Computed values

Task: estimate the PBEsol result for NiAl (Pm-3m) ((123)[-1-11] shear loading, all other σ$_{ij}$ = 0).
Answer: shear stress (true) at 42% applied shear strain 8.33 GPa and shear stress (true) at 45.5% applied shear strain 8.05 GPa

Q: What does RPBE give for GaAs (F-43m) ((110)[001] shear loading, all other σ$_{ij}$ = 0)?
A: The shear stress (true) at 21% applied shear strain is 9.05 GPa, the shear stress (true) at 24.5% applied shear strain is 9.99 GPa, the shear stress (true) at 28% applied shear strain is 10.5 GPa and the shear stress (true) at 31.5% applied shear strain is 10.4 GPa.

Q: What does r2SCAN give for W (Im-3m) ((112)[-1-11] shear loading, all other σ$_{ij}$ = 0)?
A: The shear stress (true) at 1.4% applied shear strain is 2.41 GPa, the shear stress (true) at 3.5% applied shear strain is 5.83 GPa, the shear stress (true) at 7% applied shear strain is 11.0 GPa, the shear stress (true) at 10.5% applied shear strain is 15.1 GPa, the shear stress (true) at 14% applied shear strain is 18.0 GPa and the shear stress (true) at 17.5% applied shear strain is 19.0 GPa.

Q: What does RPBE give for AlN (P63mc) (wurtzite structure, under a constant hydrostatic tension of 2 GPa, in shear on (0001) along [1-100], other stresses relaxed, stress and strain counted from the hydrostatic state)?
A: The shear stress (true) at 21% applied shear strain is 17.7 GPa, the shear stress (true) at 24.5% applied shear strain is 19.0 GPa, the shear stress (true) at 28% applied shear strain is 19.8 GPa, the shear stress (true) at 29.9% applied shear strain is 19.9 GPa, the shear stress (true) at 31.5% applied shear strain is 19.9 GPa and the shear stress (true) at 33.2% applied shear strain is 19.4 GPa.

Task: estimate the RPBE result for TiN (Fm-3m) ((110)[001] shear loading, all other σ$_{ij}$ = 0) (remark: past the first instability in r2SCAN).
Answer: shear stress (true) at 31.5% applied shear strain 50.6 GPa, shear stress (true) at 35% applied shear strain 54.3 GPa, shear stress (true) at 38.5% applied shear strain 55.8 GPa and shear stress (true) at 42% applied shear strain 53.8 GPa

Q: What does RPBE give for SiC (P63mc) (4H polytype, in shear on (10-11) along [-12-10], other stresses relaxed)?
A: The shear stress (true) at 21% applied shear strain is 31.6 GPa, the shear stress (true) at 24.5% applied shear strain is 33.8 GPa, the shear stress (true) at 28% applied shear strain is 35.0 GPa, the shear stress (true) at 31.5% applied shear strain is 34.9 GPa and the shear stress (true) at 35% applied shear strain is 33.4 GPa.

Q: What does PBEsol give for Cu (Fm-3m) ((001)[110] shear loading, all other σ$_{ij}$ = 0) (remark: past the first instability in r2SCAN)?
A: The shear stress (true) at 17.5% applied shear strain is 10.3 GPa, the shear stress (true) at 21% applied shear strain is 10.6 GPa, the shear stress (true) at 24.5% applied shear strain is 10.6 GPa and the shear stress (true) at 28% applied shear strain is 10.2 GPa.

Task: estimate the optB88-vdW result for C (P6$_3$/mmc) (graphite-type, shear plane (0001), shear direction [2-1-10], all other σ$_{ij}$ = 0) (remark: so low a stress is rough, and there may be a later peak).
Answer: shear stress (true) at 14% applied shear strain 0.15 GPa and shear stress (true) at 17.5% applied shear strain 0.04 GPa